{"compound": "splitting of MoO2(OH)-OMoO2OH (model cluster for MoO3) at its Mo–O bond by the HF2⁻ anion together with the NH4⁺ cation in aqueous medium", "system": "explicit solvation by 3 extra waters, 1 molar etchant in preassociated form, bond from metal to entering group formed first", "method": "r2SCAN-D4/SMD//B3LYP-D4", "remark": "this method missed its lab check; the metal has fewer neighbors than in many solids, so may react far more easily than its film; the metal may hold too few waters; ωB97M-V's barriers on metals are below measured ones; forms with a further bridge, which can be much lower, were left out", "ΔG‡ at 25 °C (maximum rise in G from the reactants or any prior minimum) [kJ mol⁻¹]": 19.8, "log10 of the Eyring rate constant per bond (s⁻¹) at 25 °C and 1 M preassociated etchant": 9.3}
{"compound": "aqueous cleavage of the Si-N bond of Si(NH2)3-NHSiH3 (a cluster model of silicon nitride) by H2O2 (keeping its O-O bond)", "system": "3 added explicit waters, c(etchant) = 1 mol/L, along the associative path", "method": "r2SCAN-D4/SMD//B3LYP-D4", "remark": "this method missed its lab check; ωB97M-V's Si-N barriers are far below those from measured etch rates", "ΔG‡ at 25 °C (maximum rise in G from the reactants or any prior minimum) [kJ mol⁻¹]": 44.1, "log10 of the Eyring rate constant per bond (s⁻¹) at 25 °C and 1 M etchant": 5.1}
{"compound": "reaction of Si(OCH3)2(CH2CH2CH3)-OCH3 with the OH⁻ ion in water that breaks the Si-O bond", "system": "3 added explicit waters, c(etchant) = 1 mol/L, along the associative path", "method": "ωB97M-V/C-PCM//B3LYP-D4", "remark": "this method missed its lab check", "ΔG‡ at 25 °C (maximum rise in G from the reactants or any prior minimum) [kJ mol⁻¹]": 82.1, "log10 of the Eyring rate constant per bond (s⁻¹) at 25 °C and 1 M etchant": -1.6}
{"compound": "the aqueous cleavage of the B-O bond of B(OH)2-OPO(OH)2 (a cluster model of borophosphosilicate glass) by acid hydrolysis with H3O⁺", "system": "3 further explicit waters, etchant at 1 mol/L, associative path", "method": "ωB97M-V/SMD//B3LYP-D4", "remark": "this method missed its lab check; probably too high, as the hydronium must stay beside the bond", "ΔG‡ at 25 °C (maximum rise in G from the reactants or any prior minimum) [kJ mol⁻¹]": 44.6, "log10 of the Eyring rate constant per bond (s⁻¹) at 25 °C and 1 M etchant": 5.0, "log10 of the dilute-limit bimolecular TST rate constant per bond in M⁻¹ s⁻¹ at 25 °C": 5.0}
{"compound": "reaction of Ge(OH)3-OH with the HF2⁻ ion in water that breaks the Ge-O bond", "system": "3 added explicit waters, c(etchant) = 1 mol/L, along the associative path", "method": "LC-ωPBE-D3(BJ)/SMD//B3LYP-D4", "remark": "this method missed its lab check", "ΔG‡ at 25 °C (maximum rise in G from the reactants or any prior minimum) [kJ mol⁻¹]": 34.4, "log10 of the Eyring rate constant per bond (s⁻¹) at 25 °C and 1 M etchant": 6.8}
{"compound": "aqueous cleavage of the B-O bond of B(OH)2-OSi(OH)3 (a cluster model of borosilicate glass) by H2O2 (keeping its O-O bond)", "system": "3 added explicit waters, c(etchant) = 1 mol/L, along the associative path", "method": "LC-ωPBE-D3(BJ)/SMD//B3LYP-D4", "remark": "this method missed its lab check", "ΔG‡ at 25 °C (maximum rise in G from the reactants or any prior minimum) [kJ mol⁻¹]": 62.4, "log10 of the Eyring rate constant per bond (s⁻¹) at 25 °C and 1 M etchant": 1.9}
{"compound": "oxidation of Si(SiH3)(OH)2-SiH3 (a cluster analogue of silicon) at its Si-Si linkage by H2O2 plus NH3 in aqueous media", "system": "stepwise oxidation mechanism, with 3 additional explicit waters, etchant as a preformed complex at 1 M", "method": "PBE0-D3(BJ)/SMD//B3LYP-D4", "remark": "this method missed its lab check", "ΔG‡ at 25 °C (maximum rise in G from the reactants or any prior minimum) [kJ mol⁻¹]": 52.9, "log10 of the Eyring rate constant per bond (s⁻¹) at 25 °C and 1 M preassociated etchant": 3.5}
{"compound": "aqueous-phase scission of the tungsten–oxygen bond in WO2(OH)-OWO2OH (a molecular model for WO3) by the OH⁻ ion", "system": "1 M etchant, +3 explicit H2O, hydrolytic cleavage", "method": "DLPNO-CCSD(T)/CBS//B3LYP-D4 plus ωB97M-V/SMD solvation", "remark": "this method missed its lab check; the metal has fewer neighbors than in many solids, so may react far more easily than its film; the metal may hold too few waters; ωB97M-V's barriers on metals are below measured ones; forms with a further bridge, which can be much lower, were left out", "ΔG‡ at 25 °C (maximum rise in G from the reactants or any prior minimum) [kJ mol⁻¹]": 60.1, "log10 of the Eyring rate constant per bond (s⁻¹) at 25 °C and 1 M etchant": 2.3}
{"compound": "Ge–O bond cleavage in Ge(OH)F2-OGe(OH)3 (a cluster model of GeO2) by H3PO4 in aqueous solution", "system": "3 added explicit waters, c(etchant) = 1 mol/L, along the associative path", "method": "ωB97M-V/C-PCM//B3LYP-D4", "remark": "this method missed its lab check", "ΔG‡ at 25 °C (maximum rise in G from the reactants or any prior on- or off-path minimum) [kJ mol⁻¹]": 40.9, "log10 of the Eyring rate constant per bond (s⁻¹) at 25 °C and 1 M etchant": 5.6}
{"compound": "Si-O bond breaking by H2O, with assistance from H2SO4, in the water-solvated Si(OSiH3)2(OH)-OSiH3 cluster model of SiO2", "system": "3 more waters included explicitly, 1 mol dm⁻³ etchant with its components already associated, proceeds associatively", "method": "LC-ωPBE-D3(BJ)/SMD//B3LYP-D4", "remark": "this method missed its lab check", "ΔG‡ at 25 °C (maximum rise in G from the reactants or any prior minimum) [kJ mol⁻¹]": 74.2, "log10 of the Eyring rate constant per bond (s⁻¹) at 25 °C and 1 M preassociated etchant": -0.2}
{"compound": "aqueous-phase reaction in which H2O2 oxidizes the Si-H bond of a SiH2(GeH3)-H cluster used to model SiGe", "system": "3 extra explicit H2O, [etchant] = 1 M, multistep oxidation pathway", "method": "PBE0-D3(BJ)/SMD//B3LYP-D4", "remark": "this method missed its lab check", "ΔG‡ at 25 °C (maximum rise in G from the reactants or any prior minimum) [kJ mol⁻¹]": 124.9, "log10 of the Eyring rate constant per bond (s⁻¹) at 25 °C and 1 M etchant": -9.1}
{"compound": "the aqueous cleavage of the Si-O bond of SiF2-O in the ring SiF2O(SiH2O)3 (a cluster model of SiO2) by HF2⁻", "system": "3 further explicit waters, etchant at 1 mol/L, associative path", "method": "ωB97M-V/SMD//B3LYP-D4", "remark": "this method missed its lab check", "ΔG‡ at 25 °C (maximum rise in G from the reactants or any prior minimum) [kJ mol⁻¹]": 24.0, "log10 of the Eyring rate constant per bond (s⁻¹) at 25 °C and 1 M etchant": 8.6}
{"compound": "the aqueous oxidation of the Ge-H bond of Ge(OH)3-H by HO2⁻", "system": "3 further explicit waters, etchant at 1 mol/L, multistep oxidation", "method": "PBE0-D3(BJ)/SMD//B3LYP-D4", "remark": "this method missed its lab check; ωB97M-V's barriers for Ge and SiGe are far above those from measured etch rates", "ΔG‡ at 25 °C (maximum rise in G from the reactants or any prior minimum) [kJ mol⁻¹]": 85.3, "log10 of the Eyring rate constant per bond (s⁻¹) at 25 °C and 1 M etchant": -2.2}
{"compound": "aqueous cleavage of the B-O bond of B(OH)2-OPO(OH)2 (a cluster model of borophosphosilicate glass) by water (helped by H3PO4)", "system": "3 added explicit waters, c(etchant) = 1 mol/L, along the associative path", "method": "ωB97M-V/SMD//B3LYP-D4", "remark": "this method missed its lab check", "ΔG‡ at 25 °C (maximum rise in G from the reactants or any prior minimum) [kJ mol⁻¹]": 31.7, "log10 of the Eyring rate constant per bond (s⁻¹) at 25 °C and 1 M etchant": 7.2, "log10 of the dilute-limit bimolecular TST rate constant per bond in M⁻¹ s⁻¹ at 25 °C": 9.0}
{"compound": "the aqueous cleavage of the Ge-O bond of Ge(OH)3-OGe(OH)3 (a cluster model of GeO2) by HF2⁻ with NH4⁺", "system": "3 further explicit waters, etchant at 1 mol/L, its parts already together, associative path", "method": "r2SCAN-D4/SMD//B3LYP-D4", "remark": "this method missed its lab check", "ΔG‡ at 25 °C (maximum rise in G from the reactants or any prior minimum) [kJ mol⁻¹]": 18.0, "log10 of the Eyring rate constant per bond (s⁻¹) at 25 °C and 1 M preassociated etchant": 9.6}
{"compound": "the aqueous cleavage of the B-N bond of B(OH)2-NHB(NH2)2 (a cluster model of boron nitride) by water", "system": "3 further explicit waters, in pure water, associative path", "method": "r2SCAN-D4/SMD//B3LYP-D4", "remark": "this method missed its lab check", "ΔG‡ at 25 °C (maximum rise in G from the reactants or any prior minimum) [kJ mol⁻¹]": 69.0, "decadic logarithm of the Eyring–Polanyi rate per bond in s⁻¹ at 25 °C in neat water": 0.7}